DFT results

Crystal, Space group, System, Method, Remark, "Lowest resonant phonon-scattering frequency, sharp or broad, from the scattering phase shifts [THz]"
zinc-blende GeSi, F-43m, "Co on Ge's site, ordered model, neutral, 1 unpaired electron", PBEsol (partly with r²SCAN force constants) + T-matrix, "not checked against measurements; leaves out scattering by the defect's spin or reorientation; rough, as its electronic state depends on the k-points; the real, disordered material conducts heat much less well", 1.7
zincblende GaAs, -, "O in an interstitial position, q = -2", r²SCAN + T-matrix, not checked against measurements; the defect's scattering is probably a little low; a charged defect's resonance can depend on the cell's size, 2.6
wurtzite GaN, P63mc, "Pt substituting for Ga, charge state -1, 2 unpaired electrons", r²SCAN + T-matrix, not checked against measurements; the defect's scattering is probably a little low; a charged defect's resonance can depend on the cell's size; leaves out scattering by the defect's spin or reorientation, 1.5
rutile GeO2, -, "Cl substituting for O, q = +1", r²SCAN + T-matrix, "not checked against measurements; the defect's scattering is probably a little low; a charged defect's resonance can depend on the cell's size; rough, as an atom is too loosely held to be harmonic", 2.1
β-Si3N4, -, "Zn substituting for Si, neutral charge state, spin magnetic moment 2 μ_B", HSE06 (partly with r²SCAN force constants) + T-matrix, not checked against measurements; leaves out scattering by the defect's spin or reorientation; this method makes the pure crystal's conductivity far too high; the force constants are rough, 4.1
β-Ga2O3, C2/m, "N substituting for O, +1 charged defect at the triply coordinated O position with two Ga neighbors on tetrahedral sites, N shifts off-site during optimization", HSE06 (partly with r²SCAN force constants) + T-matrix, not checked against measurements; the defect's scattering is probably a little low; a charged defect's resonance can depend on the cell's size, 4.2
3C-SiC, F-43m, "Sn substituting for C, charge state q = 0", r²SCAN + T-matrix, not checked against measurements, 4.0
BN, F-43m, "As in an interstitial position, q = +3", r²SCAN + T-matrix, not checked against measurements; the defect's scattering is probably a little low; a charged defect's resonance can depend on the cell's size, 7.4
ZB InP, -, "F substituting for P, relaxed off-site F configuration, +2 charge state", r²SCAN + T-matrix, "not checked against measurements; the defect's scattering is probably a little low; a charged defect's resonance can depend on the cell's size; rough, as a distortion around the defect is nearly unstable", 1.2
c-BP, -, "Cr substituting for B, q = -1", PBEsol (partly with r²SCAN force constants) + T-matrix, "not checked against measurements; from a small supercell, whose images affect the defect strongly", 4.9
wurtzite AlN, P63mc, "Se substituting for N, q = -1", PBEsol (partly with r²SCAN force constants) + T-matrix, not checked against measurements; the defect's scattering is probably a little low; a charged defect's resonance can depend on the cell's size, 4.0
monoclinic ZrO2, -, "C substituting for O, -2 charged defect at the triply coordinated oxygen position", r²SCAN + T-matrix, not checked against measurements; the defect's scattering is probably a little low; a charged defect's resonance can depend on the cell's size; the host's anharmonic force constants fit less well than usual, 8.8